Compound & Symmetry & System & Theory & Remark & Result \\
\hline
single Ti adatom on hydroxylated monoclinic HfO2(-111), with 2.3 terminal OH and 2.3 bridging OH per nm² & - & surface reaction allowed & r2SCAN+rVV10 & this method missed its lab check; may include a change of the surface itself; it reacts with the surface, and a lower structure may well be missing & binding energy against the free atom (positive if bound) 2.55 eV \\
the reactant complex of the gas-phase protolysis AlCl2F + HCl → AlCl3 + HF & - & singlet & r2SCAN-D4//ωB97X-D3(BJ) & not checked against measurements & enthalpy at 298 K relative to the separated reactants -42.9 kJ/mol \\
oxygen vacancy near the a-ZrO$_2$/a-SiO$_2$ interface & - & a-ZrO$_2$ side of interface 1, d = 1.2 Å & r2SCAN meta-GGA & one site in one model; one charge is only metastable; the glass itself may hold the carrier; the defect moves or rebonds away from this site; a lower structure may be missing; the same calculation in HSE06 missed its lab check & transition level above valence band of amorphous ZrO2 (+2/+1) 4.37 eV \\
glassy MgSiO$_3$ & - & one Kr atom, most favorable site in one cell, center to nearest glass atom 2.3 Å before insertion, shortest contact after insertion 2.71 Å for Kr–O, no thermal motion & r2SCAN+rVV10 & a learned potential made the glass & harmonic wavenumber of the guest with the glass held still (highest mode) 180 cm-1; harmonic wavenumber of the guest with the glass held still (2nd highest mode) 90 cm-1; harmonic wavenumber of the guest with the glass held still (3rd highest mode) 60 cm-1 \\
gallium monoarsenide & F$\bar{4}$3m, No. 216 & nickel interstitial at the Ga-core Lomer edge dislocation, Burgers vector 1/2⟨110⟩, line along ⟨110⟩, glide plane (001), core structure: 5/7 ring, one defect per 16.0 Å of line & r2SCAN meta-GGA & this method missed its lab check in Si; may be much too strong, as the cell's other dislocations add to the shear; includes the potential of a charged line, which depends on the cell; the crystal between the cell's cores is strongly sheared & binding energy to the dislocation (positive if they attract, charge +1) 0.80 eV \\
ordered Hf$_{0.5}$Zr$_{0.5}$O$_2$ & Pc, No. 7 & La$_{Zr}$–Ta$_{Hf}$ complex, polar orthorhombic phase, Hf and Zr in alternate (001) planes, charge +1, spin 1/2, about C1 symmetry, nucleus: Ta with 7 O at 1.93 to 2.24 Å, part of the defect, 5.12 Å from the atom with the most spin & DD-PBE0 on HSE06 geometries & transition-metal guests' couplings missed their lab check; a lower, rearranged state exists; the PAW potential made test molecules' isotropic parts too large; the isotropic part lacks core polarization & isotropic ¹⁸¹Ta hyperfine coupling a -1.34 MHz \\
reaction intermediate of Hf(CH$_3$)Cl$_3$ + Al(CH$_3$)$_3$ → Hf(CH$_3$)$_2$Cl$_2$ + Al(CH$_3$)$_2$Cl (ligand exchange, gas phase) & - & 2S+1 = 1, both reactant-side and product-side bonds present & r2SCAN-D4//ωB97X-D3(BJ) & not checked against measurements & enthalpy at 298 K relative to the separated reactants -59.1 kJ/mol \\
hydrogen-passivated Si(100)-2×1 surface with a single H on every dimer atom & - & F atom (in C5H3F6O2; bonded to C; one of 6 alike) of reacted hexafluoroacetylacetone (enol) (turned into C5H3F6O2 (with H from the slab, on Si)), surface coverage 0.85 nm⁻² & HSE06 ΔSCF on r2SCAN+rVV10 geometries & not checked against measurements; other products may be lower & core-level F 1s binding-energy shift (relative to F bonded to C in gaseous Hhfac, a mean over 6 such atoms) -1.74 eV \\
gas-phase dissociative electron attachment e⁻ + Sc(NHMe)3 → Sc(NHMe)2 + NHMe⁻ & - & - & r2SCAN-D4//ωB97X-D3(BJ) & not checked against measurements & thermochemical threshold energy at 0 K 3.55 eV \\
β-gallium sesquioxide & - & Li$_{Ga}$–Ti$_{Ga}$ complex, charge +2, spin 3/2, on the Ga site with 4 O at a mean 1.84 Å and the Ga site with 6 O at a mean 2.00 Å, about Cs symmetry, nucleus: O with 1 Li at 1.93 Å and 2 Ga at 2.03 Å, with the most spin & DD-PBE0 on HSE06 geometries & the ground state is unsure & isotropic ¹⁷O hyperfine coupling a -16.8 MHz; axial ¹⁷O hyperfine coupling b (A∥ = a + 2b) -45.0 MHz; quadrupole coupling eQVzz/h of ¹⁷O -15.0 MHz; net spin on the atom (in its Voronoi cell) 0.936 electrons \\
intermediate of the gas-phase ligand exchange MnCp2 + AlH3 → MnHCp + AlH2Cp & - & sextet, with both the old and the new bonds & ωB97X-D3(BJ) & - & Mn-C distance (bond that the reaction breaks) 2.40 Å; Mn-C Mayer bond order (bond that the reaction breaks) 0.75; Al-H distance (bond that the reaction breaks) 1.66 Å; Al-H Mayer bond order (bond that the reaction breaks) 0.55; Mn-H distance (bond that the reaction forms) 1.80 Å; Mn-H Mayer bond order (bond that the reaction forms) 0.43 \\
a-InGaO (In:Ga = 2:1) & - & In atom (bonded to 5 O and 1 H; to 6 O without the defect; 1.92 Å from the defect) at an O vacancy holding one H (charge -1; as H on metal; the missing O was bonded to 2 In and 1 Ga; nearest metals In at 1.9 Å, In at 2.0 Å, Ga at 2.8 Å, In at 3.4 Å and In at 3.4 Å) & r2SCAN meta-GGA & such values missed their lab check, which had only other elements; a learned potential made the glass; it may ionize in a larger cell; metals trap two of the electrons, and in HSE06 such forms are almost never as stable as charge +1; includes a lasting rearrangement of the glass & quadrupole coupling C_Q of ¹¹⁵In -176 MHz; field-gradient asymmetry η 0.83 \\
a-InGaO (In:Ga = 1:2) & - & O atom (bonded to 2 In and 2 Ga; to 1 In and 2 Ga without the defect; 3.46 Å from the defect) at interstitial H (charge -1; as a hydroxyl; nearest metals Ga at 2.4 Å, Ga at 2.4 Å, Ga at 2.5 Å, In at 2.6 Å and Ga at 3.1 Å) & LAK on r2SCAN geometries & such values missed their lab check; a learned potential made the glass; metals trap two of the electrons, and in HSE06 such forms are almost never as stable as charge +1; includes a lasting rearrangement of the glass & quadrupole coupling C_Q of ¹⁷O 3.03 MHz \\
gas-phase dissociative ionization e⁻ + Zr(OMe)4(SMe2) → Zr(OMe)3(SMe2) + OCH3⁺ (rearranged) + 2 e⁻ & - & - & r2SCAN-D4//ωB97X-D3(BJ) & not checked against measurements & thermochemical threshold energy at 0 K 12.02 eV \\
O-deficient, Gd-doped monoclinic Hf$_{0.25}$Zr$_{0.75}$O$_2$ (P21/c), 6.25% of cation sites holding Gd and 1.56% of O sites empty for charge neutrality & - & zero stress, one Zr$_{23}$Hf$_7$Gd$_2$O$_{63}$ special quasirandom structure (SQS) & DFT (PBEsol) & not checked against measurements & energy relative to the polar Pca21 phase -43.4 meV per formula unit \\
amorphous HfO$_2$ film on amorphous InGa$_3$Zn$_2$O$_8$ & - & O atom (bonded to 1 N at 1.26 Å and 1 Zn at 1.96 Å with an angle of 110°; bonded to the added N; 0.5 Å into the amorphous InGa3Zn2O8 from the interface) at an O vacancy with added N (charge +4; spin moment 1 μB; 0.3 Å into the amorphous HfO2 from the interface) in a stack & HSE06 ΔSCF & atoms' shifts narrowly missed their lab check; one small model of the interface; the mean of any spin-split line; includes a wider rearrangement of the stack; atoms move off their sites & core-level O 1s binding-energy shift (relative to the mean line inside the amorphous InGa3Zn2O8 without the defect) 1.74 eV \\